DFT results

monoclinic lithium lanthanum yttrium selenide Li2LaYSe4 [P2/m] | DFT-PBEsol | hole effective mass (harmonic mean over directions) 0.671 m_0 | GH 23.88 GPa | polycrystalline Young's modulus (Hill) 60.37 GPa | Poisson's ratio (Hill) 0.264 | longitudinal sound velocity vl (polycrystalline) 3.896 km/s
W2N [P63/mmc] | DFT-HSE06 (remark: without LO-TO splitting) | maximum zone-center phonon frequency (no LO-TO splitting) 604 cm-1